DFT results

1. rutile germanium oxide(1 0 0) slab (P4₂/mnm, no. 136), 8.9-Å-thick slab: r2SCAN meta-GGA mean nearest-neighbour distance 1.848 Å, film thickness (nucleus to nucleus) 8.556 Å, separation of the closest pair of atoms 1.815 Å
2. BaAlSiF(1 0 0) slab (P4/nmm, no. 129), 8.4-Å-thick slab: r2SCAN meta-GGA mean nearest-neighbour distance 2.516 Å, film thickness (nucleus to nucleus) 6.530 Å, separation of the closest pair of atoms 2.431 Å
3. ZrTiAs(1 0 0) slab (I4/mmm, no. 139), 3.7-Å-thick slab: r2SCAN meta-GGA mean nearest-neighbour distance 2.681 Å, film thickness (nucleus to nucleus) 2.355 Å, separation of the closest pair of atoms 2.650 Å
4. MnFeSn₄(1 0 0) slab (I422, no. 97), 12.9-Å-thick slab: DFT (PBEsol) mean nearest-neighbour distance 2.633 Å, film thickness (nucleus to nucleus) 12.04 Å, separation of the closest pair of atoms 2.548 Å
5. Pb3Sn2SSe4 (I4/mmm), (100) surface, 4.2 Å film: r2SCAN meta-GGA mean nearest-neighbour distance 2.776 Å, film thickness (nucleus to nucleus) 3.258 Å, separation of the closest pair of atoms 2.718 Å
6. lacunar spinel V₄GaSe₈(0 0 1) slab (F-43m, no. 216), 10.0-Å-thick slab: r2SCAN meta-GGA mean nearest-neighbour distance 2.417 Å, separation of the closest pair of atoms 2.334 Å
7. rhombohedral holmium oxide fluoride(0001) slab, 12.5-Å-thick slab: DFT (PBEsol) mean nearest-neighbour distance 2.293 Å, film thickness (nucleus to nucleus) 10.83 Å, separation of the closest pair of atoms 2.247 Å
8. Ca4Pd2N (I4/mmm), (100) surface, 9.3 Å film: DFT (PBEsol) mean nearest-neighbour distance 2.516 Å, film thickness (nucleus to nucleus) 7.402 Å, separation of the closest pair of atoms 2.308 Å